DFT results

W2Mo2Te7Se in Pm; r2SCAN+SOC (remark: doubtful: it includes the strain energy of another functional's geometry); energy of mixing from WMoSe4 and WMoTe4 in the P-6m2 structure: 13.51 meV/atom
Mo₂W₂Te₅Se₃ in Pm; SOGGA (remark: doubtful: it includes the strain energy of another functional's geometry); energy of mixing from WMoSe4 and WMoTe4 in the P-6m2 structure: 17.05 meV/atom